Simulation summary

[PBEsol] ordered In₀.₂₅Ga₀.₇₅N (#160), +4.5% shear strain between [0001] and [1-100]: hole eff. mass (directional harmonic avg.) = 0.324 mₑ, strain energy E_s = 5.708 meV/atom, shear stress component = 3.325 GPa
[PBEsol] AgCuHgGeTe₄ (#1): enthalpy of formation = 0.0 eV atom⁻¹
[HSE06+D3] C₆H₁₆O₁₄ (#2): largest H–ligand distance in the first coordination shell = 1.001 Å
[r²SCAN] VWMn₄ (#164) (remark: doubtful: a missing or small moment may come from starting with too little spin, or none): enthalpy of formation = 0.2 eV atom⁻¹
[PBEsol] GeBiSbTe₄, 2D form, +2.4% biaxial strain in its plane: strain energy E_s = 7.914 meV/atom, mean in-plane 2D stress (positive = tensile) = 2.412 N/m
[PBEsol] Li3NbO4 (I-42m): elastic tensor component C33 = 85.75 GPa, elastic tensor component C44 = 46.93 GPa, ν_H = 0.290, longitudinal sound velocity v_l (polycrystalline) = 5.711 km/s, aggregate shear-wave velocity V_S = 3.108 km/s, θ_D from elastic constants = 459.8 K
[LDA] Nb3ZnIn2 (P4/mmm): enthalpy of formation = 0.0 eV atom⁻¹
[HSEsol] Sc₂OsNi (#123): calculated electronic band gap = 0.0 eV
[GFN1-xTB (tight binding)] ordered NbSe₀.₇₅S₁.₂₅ (#156) (remark: doubtful: it relaxed to a cell whose proportions differ from the given one's by over 8%): mean atomic volume = 16 Å³ per atom
[PET-OMat-S (machine-learned potential)] Be2CdZnSe4 (I-42m): mean atomic volume = 22 Å³ per atom
[r²SCAN] Y₃Ru₂Zn₄ (#12), +2% biaxial strain in the (001) plane: cell parameter a = 11.07 Å, b-axis lattice constant = 4.218 Å, cell length c = 8.432 Å, mass density = 6.812 g cm⁻³, mean nearest-neighbour (NN) spacing = 2.669 Å, smallest first-neighbour distance of yttrium = 2.876 Å
[AK13] cristobalite-type germania (#92), +2.4% biaxial strain in the (100) plane: electron band mass = 0.66 mₑ
[TM] Y₂W (#139), at 2 GPa: average DOS within approximately ±0.2 eV of the Fermi level = 1.429 states/eV per atom, Fermi velocity averaged over the Fermi surface = 3.405 10⁵ m/s
[PET-OMat-S (machine-learned potential)] Mn₅Zn (#65): VRH shear modulus G = 51.58 GPa, modulus of elasticity (Hill average) = 122.9 GPa, ν_H = 0.191, longitudinal sound velocity v_l (polycrystalline) = 4.126 km/s, aggregate shear-wave velocity V_S = 2.549 km/s, θ_D from elastic constants = 367.1 K
[HSE06] SiO₂ (silicon dioxide) (#182): calculated electronic band gap = 7.3 eV [observed: SiO2 (quartz, P3121): band gap 9.0 eV (approximate)]
[r²SCAN] ZrFePb₂O₆ (#225), on the lattice of TiFePb2O6: calculated electronic band gap = 0.0 eV